Simulation summary

Within LDA, inverse perovskite Ca3SnO is found to have an incompressibility of 66 GPa.